Simulation summary

Calculations on the Ca-La-Al compound CaLa₂Al (space group P4/mmm, no. 123) with r2SCAN meta-GGA yield a volume-normalized absorption cross section of a small nanosphere in water (400–700 nm) of 23 μm²/μm³ and a volume-normalized absorption cross section of a small nanosphere in water (700–1350 nm) of 4.9 μm²/μm³.
With r2SCAN+rVV10, we obtain for Sr4SbP2 (space group I-42d) a volume-normalized absorption cross section of a small nanosphere in water (400–700 nm) of 4.8 μm²/μm³ and a volume-normalized absorption cross section of a small nanosphere in water (700–1350 nm) of 12 μm²/μm³.
With r2SCAN meta-GGA, we obtain for the Sc-Ni-Al compound Sc₂NiAl₃ (space group P6₃/mmc, no. 194) a volume-normalized absorption cross section of a small nanosphere in water (400–700 nm) of 15 μm²/μm³ and a volume-normalized absorption cross section of a small nanosphere in water (700–1350 nm) of 5.5 μm²/μm³.
With r2SCAN meta-GGA, we obtain for the Ac-Ni-Ga compound AcNiGa₂ (space group Cmmm, no. 65) a volume-normalized absorption cross section of a small nanosphere in water (400–700 nm) of 18 μm²/μm³ and a volume-normalized absorption cross section of a small nanosphere in water (700–1350 nm) of 6.1 μm²/μm³.
Calculations on MgAuGe (magnesium gold germanide) (space group F4̄3m, no. 216) with r2SCAN meta-GGA yield a volume-normalized absorption cross section of a small nanosphere in water (400–700 nm) of 23 μm²/μm³ and a volume-normalized absorption cross section of a small nanosphere in water (700–1350 nm) of 6.1 μm²/μm³.
Calculations on PdAu₂Sn₂Sb₂ (palladium gold tin antimonide) (space group C2/m, no. 12) with r2SCAN meta-GGA yield a volume-normalized absorption cross section of a small nanosphere in water (400–700 nm) of 12 μm²/μm³ and a volume-normalized absorption cross section of a small nanosphere in water (700–1350 nm) of 3.3 μm²/μm³.
With r2SCAN meta-GGA, we obtain for the Sr-Mg-Pd-Ga compound SrMgPd₂Ga₂ (space group P3̄m1, no. 164) a volume-normalized absorption cross section of a small nanosphere in water (400–700 nm) of 34 μm²/μm³ and a volume-normalized absorption cross section of a small nanosphere in water (700–1350 nm) of 2.7 μm²/μm³.
With r2SCAN meta-GGA, we obtain for HfZrCo₄B₄ (hafnium zirconium cobalt boride) (space group P4/mmm, no. 123) a volume-normalized absorption cross section of a small nanosphere in water (400–700 nm) of 19 μm²/μm³ and a volume-normalized absorption cross section of a small nanosphere in water (700–1350 nm) of 4.3 μm²/μm³.